| compound | symmetry | system | functional | result |
|---|---|---|---|---|
| tetragonal Ti$_2$Sn(001) surface | I4/mmm, no. 139 | 9.0 Å film | DFT (PBEsol) | surface energy 2.85 J/m2 |
| hexagonal AuRhO$_2$(10$\bar{1}$0) surface | P6$_3$/mmc, no. 194 | 13.3 Å film | r2SCAN+D3(BJ) | ionization potential 4.95 eV |